First-principles data

Q: What does DFT (r2SCAN) give for O segregated at the Σ5 (210)[001] symmetric tilt grain boundary in fcc Au (solute coverage of one atom per 0.76 nm²) (remark: not checked against measurements)?
A: The bulk-to-free-surface segregation energy of an interstitial solute in Au, solute left as cleaved (negative ⇒ segregation favoured) is -1.28 eV.